a-InGaZnO4 at a low density of 5.53 g/cm³, Ga atom (bonded to 4 O; 2.64 Å from the defect) at interstitial H (charge -1; as H on metal; nearest metals Ga at 1.6 Å, In at 2.5 Å, In at 2.5 Å, Zn at 2.6 Å and Ga at 2.6 Å) by HSE06 on r2SCAN geometries (remark: such values missed their lab check; a learned potential made the glass; usually not the lowest form at this charge) -> quadrupole coupling C_Q of ⁷¹Ga 19.9 MHz